Simulation summary

According to r²SCAN, SrTiSiO5 (space group C2/c, monoclinic) has an incompressibility of 140 GPa.
At the r²SCAN level, YBeSi (space group I-4m2) shows an incompressibility of 97 GPa.
According to r²SCAN, the Sc-Au-Al compound Sc3Au4Al2 (space group Amm2, orthorhombic) has an incompressibility of 115 GPa.
According to r²SCAN, YPt2In (space group Fm-3m) has an incompressibility of 133 GPa.
At the r²SCAN level, MgTiNi2 (space group Fm-3m) shows an incompressibility of 140 GPa.
According to PBE, lanthanum cobalt silicide (LaCoSi) (space group P213, cubic) has an incompressibility of 92 GPa.
At the PBE level, rhenium manganese boride (ReMnB4) (space group P-6m2, hexagonal) shows an incompressibility of 311 GPa.
At the r2SCAN+rVV10 level, sodium rhodium arsenide (NaRh2As2) (space group I4/mmm, tetragonal) shows an incompressibility of 59 GPa.